compound, system, functional, remark, NQCC C_Q for ¹⁷O [MHz]
melt-quenched amorphous InGaZnO4 (quench rate 270 K/ps), "O atom (bonded to 1 In and 3 Ga at 1.88 to 2.46 Å), defect-free, melt-quenched sample 4", r²SCAN with semicore states, such values missed their lab check; a learned potential made the glass, 3.67